DFT results

orthorhombic Ni2IrSe4 (nickel iridium selenide) [Imma]
functional: r2SCAN meta-GGA
average Bader volume of Ni: 12.6 Å³
average Bader volume of Ir: 16.9 Å³
average Bader volume of Se: 21.7 Å³

hexagonal La-Ni-Ir-Sn compound La3NiIr2Sn3 [P-62m]
functional: r2SCAN meta-GGA
average Bader volume of La: 20.9 Å³
average Bader volume of Ni: 16.7 Å³
average Bader volume of Ir: 26.6 Å³
average Bader volume of Sn: 23.9 Å³

monoclinic C10H13N5O4 [P21]
functional: r2SCAN+rVV10
average Bader volume of C: 7.8 Å³
average Bader volume of H: 5.3 Å³
average Bader volume of O: 17.6 Å³
average Bader volume of N: 12.4 Å³

Li2TlBi3S6 [C2/m]
functional: r2SCAN meta-GGA
average Bader volume of Li: 4.3 Å³
average Bader volume of Tl: 27.3 Å³
average Bader volume of Bi: 22.5 Å³
average Bader volume of S: 31.4 Å³

FrSiS3 [Cc]
functional: r2SCAN+rVV10
average Bader volume of Fr: 41.4 Å³
average Bader volume of Si: 5.9 Å³
average Bader volume of S: 32.7 Å³

tetragonal Hf3Ru5B2 (hafnium ruthenium boride) [P4/mbm]
functional: r2SCAN meta-GGA
average Bader volume of Hf: 12.5 Å³
average Bader volume of Ru: 17.2 Å³
average Bader volume of B: 7.8 Å³

K4LiNp3O12 [I4/mmm]
functional: r2SCAN+U
average Bader volume of K: 18.5 Å³
average Bader volume of Li: 4.1 Å³
average Bader volume of Np: 13.6 Å³
average Bader volume of O: 15.7 Å³

CrCoP [Pnma]
functional: r2SCAN meta-GGA
average Bader volume of Cr: 9.7 Å³
average Bader volume of Co: 10.4 Å³
average Bader volume of P: 14.3 Å³

tetragonal PtAlCrO6 (platinum aluminum chromium oxide) [P42nm]
functional: r2SCAN meta-GGA
average Bader volume of Pt: 11.6 Å³
average Bader volume of Al: 3.2 Å³
average Bader volume of Cr: 6.6 Å³
average Bader volume of O: 10.9 Å³

tetragonal Ti-Ru-Pd compound Ti5RuPd4 [P4/mmm]
functional: r2SCAN meta-GGA
average Bader volume of Ti: 10.4 Å³
average Bader volume of Ru: 19.4 Å³
average Bader volume of Pd: 20.8 Å³

orthorhombic La4GeN2 [Cmcm]
functional: r2SCAN meta-GGA
average Bader volume of La: 23.7 Å³
average Bader volume of Ge: 33.7 Å³
average Bader volume of N: 17.0 Å³

rhombohedral Rb2KVI6 (rubidium potassium vanadium iodide) [R-3]
functional: r2SCAN+U+rVV10
average Bader volume of Rb: 32.2 Å³
average Bader volume of K: 21.7 Å³
average Bader volume of V: 11.7 Å³
average Bader volume of I: 53.7 Å³

orthorhombic Y-Rh-Al compound Y3Rh2Al9 [Immm]
functional: r2SCAN meta-GGA
average Bader volume of Y: 15.8 Å³
average Bader volume of Rh: 28.3 Å³
average Bader volume of Al: 16.8 Å³

Sc6Rh5Pd [Immm]
functional: r2SCAN meta-GGA
average Bader volume of Sc: 10.2 Å³
average Bader volume of Rh: 23.4 Å³
average Bader volume of Pd: 22.8 Å³

monoclinic Ni2(SO4)3 [C2/c]
functional: r2SCAN+U
average Bader volume of Ni: 8.7 Å³
average Bader volume of S: 3.4 Å³
average Bader volume of O: 14.3 Å³

monoclinic Na2NpGeTe4 [P2/m]
functional: r2SCAN+rVV10
average Bader volume of Na: 10.2 Å³
average Bader volume of Np: 22.3 Å³
average Bader volume of Ge: 20.3 Å³
average Bader volume of Te: 45.3 Å³

tetragonal Ca-Pt-Zn-Ga compound Ca2PtZn4Ga3 [P-4m2]
functional: r2SCAN meta-GGA
average Bader volume of Ca: 14.2 Å³
average Bader volume of Pt: 25.6 Å³
average Bader volume of Zn: 17.5 Å³
average Bader volume of Ga: 20.9 Å³

LaPd3Rh4O12 [Im-3]
functional: r2SCAN meta-GGA
average Bader volume of La: 15.8 Å³
average Bader volume of Pd: 13.7 Å³
average Bader volume of Rh: 10.9 Å³
average Bader volume of O: 9.7 Å³

rhombohedral ordered K0.5Li0.5BeCl3 [R-3]
functional: r2SCAN+rVV10
average Bader volume of K: 21.2 Å³
average Bader volume of Li: 3.7 Å³
average Bader volume of Be: 2.1 Å³
average Bader volume of Cl: 35.2 Å³

rhombohedral SrMgPd4Sb2 (strontium magnesium palladium antimonide) [R-3m]
functional: r2SCAN meta-GGA
average Bader volume of Sr: 19.7 Å³
average Bader volume of Mg: 5.2 Å³
average Bader volume of Pd: 22.0 Å³
average Bader volume of Sb: 24.7 Å³

hexagonal Cs-Tl compound Cs5Tl9 [P-62m]
functional: r2SCAN meta-GGA
average Bader volume of Cs: 46.2 Å³
average Bader volume of Tl: 41.1 Å³

tetragonal Y-Ti-Pt-Ga compound Y2TiPt3Ga4 [P-4m2]
functional: r2SCAN meta-GGA
average Bader volume of Y: 15.7 Å³
average Bader volume of Ti: 11.6 Å³
average Bader volume of Pt: 26.0 Å³
average Bader volume of Ga: 16.0 Å³

monoclinic KTlPdBr6 (potassium thallium palladium bromide) [C2]
functional: r2SCAN+rVV10
average Bader volume of K: 22.0 Å³
average Bader volume of Tl: 20.5 Å³
average Bader volume of Pd: 18.8 Å³
average Bader volume of Br: 37.8 Å³

Sr2Ti6O11N2 [Cm]
functional: r2SCAN meta-GGA
average Bader volume of Sr: 17.8 Å³
average Bader volume of Ti: 7.1 Å³
average Bader volume of O: 13.9 Å³
average Bader volume of N: 15.1 Å³